lone manganese (Mn) atom on free-standing pristine monolayer 1H-WSe<sub>2</sub>, lattice stretched 6% in both in-plane directions by RPBE on r2SCAN+rVV10 geometries (remark: not checked against measurements; assumes that the spin changes freely) -> energy barrier for passing through the monolayer from its lowest-energy site 1.45 eV